Calculated properties

With r2SCAN+rVV10, we obtain for LaTeCl (P4/nmm) (at 600 K) a median heat-carrier MFP of 6.3 nm, a median vg of heat-carrying phonons of 2.2 km/s and a median τph (heat carriers) of 3.3 ps.